Computed values

## In6Se5S (Cm, #8), sheet, 1L nanosheet
PBE+D3(BJ) results
cleavage energy: 0.31 J/m2

## 3R-molybdenum diselenide, sheet, number of layers: 5
optB88-vdW results
cleavage energy: 0.43 J/m2

## SnPS3 (R-3, #148), sheet, number of layers: 2
rev-vdW-DF2 results
cleavage energy: 0.26 J/m2

## MgZnBr4 (P2/m, #10), sheet, 1L nanosheet
PET-MAD-S 1.6+D3(BJ) (machine-learned potential) results
cleavage energy: 0.23 J/m2

## H2NiO2 (P-3m1), sheet, 3 layers
rev-vdW-DF2 results
cleavage energy: 0.55 J/m2

## InGa3Se4 (Cm, #8), sheet, number of layers: 2
r2SCAN+D3(BJ) results
cleavage energy: 0.26 J/m2

## Sn4S5Se3 (Cm, #8), sheet, 1L nanosheet
PBE+D3(BJ) results
cleavage energy: 0.33 J/m2

## Cd2AsI (P3m1, #156), sheet, number of layers: 2
PET-OMAD-S+D3(BJ) (machine-learned potential) results
cleavage energy: 0.40 J/m2

## α-silver(II) fluoride (Pbca, #61), sheet, 1L nanosheet
PBE+D3 results
cleavage energy: 0.69 J/m2

## Ga2TeSe (P-3m1, #164), sheet, number of layers: 3
PBE+D3(BJ) results
cleavage energy: 0.31 J/m2

## boron phosphide (P6_3/mmc, #194), sheet, number of layers: 2
rev-vdW-DF2 results
cleavage energy: 0.38 J/m2

## WMoSe4 (Pmma, #51), sheet, number of layers: 3
PET-OMat-S+D3(BJ) (machine-learned potential) results
cleavage energy: 0.58 J/m2